{"compound": "Cu₂InAlS₂Se₂", "space_group": "C2, monoclinic", "method": "DFT-HSE06", "unit cell dimension a [Å]": 7.879, "b lattice parameter [Å]": 11.11, "c [Å]": 5.591, "D_calc [g/cc]": 4.705, "mean nearest-neighbour distance [Å]": 2.350, "conventional-cell β [deg]": 134.9}
{"compound": "Ga2Al2P3Sb", "space_group": "C2", "system": "neutral P-on-Al antisite, 32-atom cell", "method": "DFT-HSE06", "remark": "doubtful", "theoretical max. energy gap near EF [eV]": 0.414}
{"compound": "LaPtAlSi₂", "space_group": "I4mm, tetragonal", "system": "neutral vacancy on the La sublattice, 45-atom simulation cell", "method": "DFT-r2SCAN", "mean radial shift ⟨Δr⟩ of the defect's first neighbours (negative if inward) [Å]": -0.048, "maximum atomic displacement in the host lattice [Å]": 0.209}
{"compound": "Li2ZnGeSe4", "space_group": "Pc", "system": "Br substituting for Se (site 3 of 4), 1 in 16", "method": "r2SCAN+rVV10", "cell spin magnetic moment [μ_B]": 1, "largest single-site spin moment (m_max) [μ_B]": 0.239}
{"compound": "GeCu2O4", "space_group": "C2/c", "system": "V substituting for Ge, 1 in 4", "method": "DFT-HSE06", "theoretical max. energy gap near EF [eV]": 2.722, "theoretical highest occupied to lowest unoccupied eigenvalue gap [eV]": 0.000}
{"compound": "LiLuRhSb", "space_group": "Imm2, orthorhombic", "method": "PBE0+SOC", "V/N [Å3/atom]": 17.3}
{"compound": "Hf₃Zr₃AuSb₂", "space_group": "P-62m, hexagonal", "method": "DFT-PBEsol", "V/N [Å3/atom]": 21.3}
{"compound": "(010)-oriented Pb₃S₂Se surface", "space_group": "C2/c, monoclinic", "system": "slab thickness = 19.0 Å", "method": "PET-MAD-S 1.6 (machine-learned potential)", "surface energy [J/m²]": 0.40}
{"compound": "CsK₄CuBi₂", "space_group": "R-3m, rhombohedral", "method": "DFT-HSE06", "V/N [Å3/atom]": 40.0}
{"compound": "UB2C", "space_group": "Pmma", "system": "(001) surface, 4.1 Å film", "method": "PET-MAD-S 1.6 (machine-learned potential)", "surface energy [J/m²]": 2.97}
{"compound": "RhPd4Ni4", "system": "(100) film, about 8 Å thick (on the ordered crystal's own axes)", "method": "DFT-r2SCAN", "net magnetic moment μ [μ_B/atom]": 0.67}
{"compound": "L12 AuCu₃", "system": "Y-for-Au substitution, 1-in-8 replacement", "method": "DFT-PBEsol", "DOS within ~0.4 eV of EF [states/eV per atom]": 0.320}
{"compound": "(010)-oriented Pb₄SnSSe₄ surface", "space_group": "C2/m, monoclinic", "system": "slab thickness = 4.3 Å", "method": "DFT-r2SCAN", "surface energy [J/m²]": 0.20}
{"compound": "TaMo₂", "space_group": "P4/mmm, tetragonal", "system": "neutral vacancy on the Mo sublattice (next to 8 Mo), 24-site supercell, μ_Ta at the Ta-rich limit", "method": "DFT-HSE06", "remark": "doubtful: it includes the strain energy of another functional's geometry", "E_f [eV]": 4.81}
{"compound": "In₄Al₃P₇", "space_group": "R3m, rhombohedral", "method": "DFT-HSE06", "theoretical max. energy gap near EF [eV]": 1.781, "theoretical highest occupied to lowest unoccupied eigenvalue gap [eV]": 1.781}
{"compound": "K₂Ca₂SbBi", "space_group": "P4mm, tetragonal", "system": "neutral Sb on the Bi site, 24-atom simulation cell, with respect to the elemental phases", "method": "DFT (LDA)", "remark": "doubtful: it includes the strain energy of another functional's geometry", "E_f [eV]": -0.19}
{"compound": "ScAgCrWO₈", "space_group": "I-4m2, tetragonal", "method": "r2SCAN+rVV10", "remark": "doubtful: it includes the strain energy of another functional's geometry", "energy relative to the composition-weighted average of ScAgCr₂O₈ and ScAgW₂O₈ in their I-4m2 forms [meV atom⁻¹]": 41.16}
{"compound": "BaPdP", "space_group": "I4₁md, tetragonal", "method": "DFT (LDA)", "DOS within ~0.2 eV of EF [states/eV per atom]": 0.604}
{"compound": "Mn₃FeAl₂B₄", "space_group": "Cm, monoclinic", "method": "DFT-PBEsol", "D_calc [g/cc]": 5.882, "mean nearest-neighbour distance [Å]": 1.994, "unit cell dimension a [Å]": 5.760, "b lattice parameter [Å]": 5.650, "c [Å]": 5.700, "conventional-cell β [deg]": 104.6}
{"compound": "YIrPtSi2", "space_group": "P4/nmm", "system": "neutral Si vacancy (5-fold site), 40-atom cell, from the pure elements", "method": "PET-OMat-S (machine-learned potential)", "E_f [eV]": 3.53}
{"compound": "CoNbGe2", "space_group": "P4/nmm", "system": "(101) surface, 13.5 Å film", "method": "r2SCAN+rVV10", "electron work function [eV]": 4.86}
{"compound": "(001)-oriented Ta₄SiSe₈ surface", "space_group": "F-43m, cubic", "system": "slab thickness = 5.2 Å", "method": "PET-MAD-S 1.6 (machine-learned potential)", "surface energy [J/m²]": 0.25}
{"compound": "(100)-oriented Na₂CdGeO₄ surface", "space_group": "I-4, tetragonal", "system": "slab thickness = 7.7 Å", "method": "DFT-PBEsol", "mean nearest-neighbour distance [Å]": 1.926, "height difference between the highest and lowest nuclei in the film [Å]": 7.345, "minimum nearest-neighbour distance [Å]": 1.736}
{"compound": "(10-10)-oriented Mg₃Y₃IrZn₂ surface", "space_group": "P-62m, hexagonal", "system": "slab thickness = 12.3 Å", "method": "PET-MAD-S 1.6 (machine-learned potential)", "surface energy [J/m²]": 1.18}